Within r²SCAN+rVV10, monoclinic PdSnSe$_{4}$ in C2/m, monoclinic is found to have a m$_{h}$* (4° from a) of 0.16 m₀, a hole effective mass at 4° from the normal to the ab plane of 0.63 m₀ and an effective hole mass parallel to b of 0.68 m₀.